First-principles data

Compound, Symmetry, Theory, Remark, ΔH_mix relative to Y2C3N6 (C2/m) and Y2Si3N6 (C2/m) [meV atom⁻¹]
orthorhombic Y2Si2CN6, "Immm, no. 71", PBEsol, doubtful: the cell and its end members may not have kept one structure, 230.4